Calculated properties

rev-vdW-DF2 predicts that the surface reaction HCOOH(ads) + Cl(ads) → HCOO(ads) + HCl(ads) on Cu(111) has a TS O···H distance (bond cleavage) of 3.13 Å, a H-Cl separation at the saddle point for the nascent bond of 1.30 Å, an imaginary frequency of the transition state (magnitude, rigid slab) of 36 cm-1, a transition-state net Bader charge of the adsorbate of -0.64 e and a zero-point energy correction to the forward activation energy of -0.10 eV.

r2SCAN+rVV10 predicts that polar orthorhombic (Pca2_1) ZrO2, La on 3.12% of cation sites, Gd on 3.12% of cation sites, compensating O vacancies on 1.56% of O sites (stress-free cell, one SQS of composition Zr30LaGdO63, uniform +P to -P reversal, polar ↔ spacer layers) (remark: this method missed its lab check; real films switch at far lower fields) has an intrinsic coercive field from max. dE/dP along the path, forward switching of 7.7 MV/cm and an intrinsic switching field from the maximum slope of the energy path, backward of 6.6 MV/cm.

DFT (r2SCAN) gives a Zn atom (with a share of the trapped electrons; neighbours O at 2.01, 2.04 and 2.08 Å; nearest metal Zn at 2.50 Å; 1.87 Å from the defect) at an O vacancy holding one H (charge -1; as H on metal; the missing O was bonded to 4 Zn; nearest metals Zn at 1.6 Å, Zn at 1.8 Å, Zn at 1.9 Å, Zn at 2.1 Å and Zn at 2.9 Å) in amorphous gallium zinc oxide with an atomic Ga:Zn ratio of 1:2 (remark: not checked against measurements; a learned potential made the glass; it may ionize in a larger cell; metals trap two of the electrons, and in HSE06 such forms are almost never as stable as charge +1; without the cell's charged background, about 0.2 eV higher per unit of positive charge; with the core hole its sign may differ) a Zn 1s binding energy shift in the initial-state approximation, relative to the Zn mean in the pristine film of 0.54 eV and a Zn 1s binding energy shift in the initial-state approximation, relative to the same atom without the defect of 0.94 eV.

TASK on r2SCAN+rVV10 geometries gives a (001) slab of HfO2 in the monoclinic P21/c phase between shorted W(110) capacitor plates (8 cation planes thick, clamped to the polar phase's lattice, twofold axis a along the polar phase's long axis, bcc W strained to fit the film, abrupt single-domain model) (remark: the same calculation in HSE06 missed its lab check) an n-type Schottky barrier height ΦBn (mean of the two interfaces) of 1.78 eV and a hole barrier height averaged over both interfaces of 3.67 eV.

ωB97M-V//ωB97X-D3(BJ) predicts that gaseous GaBr3(NHMe2) (name: tribromo(dimethylamine)gallium) (remark: not checked against measurements) has an IP_vert of 10.02 eV, an IE_ad of 9.29 eV, an electron affinity (adiabatic) of 0.91 eV and a first VDE of the corresponding monoanion of 2.49 eV.

DFT (r2SCAN) predicts that an O atom (bonded to 1 In and 2 Ga; 3.58 Å from the defect) at interstitial H (charge -1; as a hydroxyl; nearest metals In at 2.5 Å, In at 2.7 Å, Zn at 2.7 Å, In at 2.7 Å and In at 2.9 Å) in low-density a-InGaZnO4 model with ρ = 5.53 g·cm⁻³ (remark: such values missed their lab check; a learned potential made the glass; metals trap two of the electrons, and in HSE06 such forms are almost never as stable as charge +1; includes a lasting rearrangement of the glass) has a ¹⁷O quadrupole coupling constant (C_Q) of 5.34 MHz and an asymmetry parameter of the nuclear quadrupole interaction of 0.41.

RPBE//rev-vdW-DF2 predicts that the I-elimination step SiIN(C(CH3)(NCH3))(CH3)(ad) → SiN(C(CH3)(NCH3))(CH3)(ad) + I(ad) on the Ni/Si termination of NiSi(111) (remark: not checked against measurements) has a surface reaction energy ΔE, each adsorbate in its own cell of -1.01 eV.

scalar-relativistic PBE0 predicts that an isolated pair of neutral Rh and La atoms (lowest electronic state found, relative to the separate atoms) (remark: not checked against measurements) has an interaction energy at a separation of 1.4 Å of 30.13 eV, an interaction energy at a separation of 1.5 Å of 15.51 eV, an interaction energy at a separation of 1.6 Å of 6.396 eV, an interaction energy at a separation of 1.8 Å of -2.505 eV and an interaction energy at a separation of 2 Å of -5.237 eV.

r2SCAN+rVV10 gives the reaction AsH3(g) → AsH2* + H* (dissociative adsorption) at the two atoms of one dimer (bare Si and bare Si) on clean Si(001)-2×1, with one Ga atom just under the site (2.36 nm² cell) a R(As-Si) in the transition-state geometry, new bond of 2.40 Å, a R(H-Si) in the transition-state geometry, new bond of 2.15 Å, a d(As–H) at the TS (bond cleaved) of 1.63 Å and a lower bound on the imaginary vibrational wavenumber of the transition state of 848 cm-1.

harmonic transition-state theory on RPBE//rev-vdW-DF2 gives AlCl4(a) → AlCl3(a) + Cl(a) on NiAl(110)-Al/Ni a log10(k1/s⁻¹), forward step, T = 200 °C of 1.7, a log10(k1/s⁻¹), forward step, T = 300 °C of 3.5, a log10(k1/s⁻¹), forward step, T = 400 °C of 4.8 and a common logarithm of the rate constant of the back reaction in s⁻¹ per site, at 300 °C and unit coverages of 2.1.

r2SCAN+rVV10 on rescaled rev-vdW-DF2 geometries gives outward C diffusion at Nb(110) (C areal density 1.6 nm⁻², from the energetically preferred site 2.15–4.3 Å below the surface to that in the top 2.15 Å) an Ea (overall, without ZPE) of 1.80 eV.

LC-ωPBE + transition-state theory with a kT/h prefactor gives an N DB with two Si back bonds near the Si3N4/GaN interfaces on the polar faces (4.8 Å into the amorphous Si3N4 from interface 2, the N face, (000-1), of GaN against Si3N4, total charge 0, reaction: N• + H2 → N-H + H) (remark: one path at one site in one model; not checked against measurements) a common logarithm of the zero-point-corrected back-reaction rate in s⁻¹ at 125 °C of 3.7 and a common logarithm of the zero-point-corrected back-reaction rate in s⁻¹ at 400 °C of 7.7.

B2GP-PLYP-D3(BJ)//ωB97X-D3(BJ) gives the gas-phase dissociation TiF4(OH2) → TiF3(OH2) + F (remark: not checked against measurements) a bond dissociation energy at 0 K of 5.45 eV.

PBE0-D3(BJ) predicts that the gas-phase reaction GaCl2(OH) → GaCl(OH) + Cl has a reactant Ga-Cl distance to the leaving group of 2.114 Å, a cumulative Wiberg-Mayer bond order of the leaving ligand to the remaining fragment of 0.97, a relaxed force constant of the bond that breaks of 257 N/m, a q_Bader(leaving ligand) in the reactant of -0.57 e and a vertical electronic dissociation energy (unrelaxed fragments) of 412 kJ/mol.

ωB97M(2)//PBE0-D3(BJ) predicts that the gas-phase reaction AsH2(NHtBu) → AsH + tBuNH2 (remark: not checked against measurements) has a molar enthalpy of reaction, Δ_rH_m, at 298 K of 124.4 kJ/mol.

PBE0-D3(BJ)//ωB97X-D3(BJ) gives the gas-phase dissociative electron attachment e⁻ + MoCpF → MoF⁻ + Cp (remark: not checked against measurements; a ground state's spin is unsure) an Eth (thermochemical, 0 K) of 3.27 eV.

a collision-limit estimate on ωB97M(2)//PBE0-D3(BJ) gives the gas-phase reaction [Mo(OH)4]2 → 2 Mo(OH)4 (remark: not checked against measurements; a ground state's spin is unsure) an upper bound on log10(k∞/s⁻¹) at 200 °C of -0.5, an upper bound on log10(k∞/s⁻¹) at 300 °C of 3.2 and an upper bound on log10(k∞/s⁻¹) at 400 °C of 5.7.

scalar-relativistic r2SCAN gives the Kr–Zr pair (neutral atoms, isolated) (most stable electronic state found within the spin-unrestricted approach) a spin-squared expectation value ⟨S²⟩ at 2.2 Å of 6.00, a spin-squared expectation value ⟨S²⟩ at 2.4 Å of 6.00, a spin-squared expectation value ⟨S²⟩ at 2.6 Å of 6.00, a spin-squared expectation value ⟨S²⟩ at 2.8 Å of 6.00 and a spin-squared expectation value ⟨S²⟩ at 3 Å of 6.00.

RPBE//r2SCAN+rVV10 predicts that the reaction InI2* + F* → In vacancy + InFI2(g) at a top In atom (originally bonded to 3 O and 3 F) on fluorinated bixbyite In2O3(111), with 3.4 F per nm² (1.78 nm² cell) (remark: not checked against measurements; a state may be metastable) has an energy required for desorption of the etch product of 2.41 eV.

scalar-relativistic r2SCAN predicts that the Ag–Ta pair (neutral atoms, isolated) (pair potential normalized to the Coulomb repulsion of the bare nuclei, lowest electronic state obtained) (remark: not checked against measurements; lacks spin-orbit coupling, which matters here) has a Coulomb screening function at an internuclear distance of 1.8 Å of 0.000202, a Coulomb screening function at an internuclear distance of 2 Å of 4.96e-05, a Coulomb screening function at an internuclear distance of 2.2 Å of -3.27e-05 and a Coulomb screening function at an internuclear distance of 2.4 Å of -7.34e-05.

r2SCAN + T-matrix and Boltzmann transport gives As on C's site in C [Fd-3m] (charge +1, no free-carrier scattering, 1e20 defects/cm³) (remark: this method missed its lab check on dopants that give free carriers) a lattice thermal conductivity (T = 300 K, boundary mean free path Λb = 20 nm) of 63.3 W m-1 K-1, a lattice thermal conductivity (T = 300 K, boundary mean free path Λb = 100 nm) of 171 W m-1 K-1 and a lattice thermal conductivity (T = 300 K, boundary mean free path Λb = 1000 nm) of 326 W m-1 K-1.

DFT (PBEsol) predicts that ZnPd5P [P4/mmm] has an a of 3.8667 Å and a lattice parameter c of 6.7508 Å.

optB88-vdW//rev-vdW-DF2 gives the surface reaction C5* (ring) → CCCCC* on Mo(321) (ring-C5: a ring of bare carbon atoms) (remark: the same calculation in rev-vdW-DF2 missed its lab check) an Ea from the adsorbed reactant of 0.36 eV.

r2SCAN+rVV10 predicts that an N atom (bonded to 3 H, and to Si of the surface; donating an H bond to N) of intact adsorbed NH3 on Si3N4 (amorphous, 4.3 NH2 + 4.3 NH per nm²) (adsorbed at a surface density of 0.86 × 10¹⁴ per cm²) (remark: one small patch, and a learned potential made the glass; the surface is metastable, as it has a lower form) has a min. N-H bond distance of 1.01 Å, a length of the longest nitrogen–hydrogen bond of 1.02 Å, a N–Si bond length to the surface of 2.05 Å, a H···N distance as donor D in D–H···N of 2.02 Å and a height relative to the topmost heavy atom of the surface before adsorption of -0.1 Å.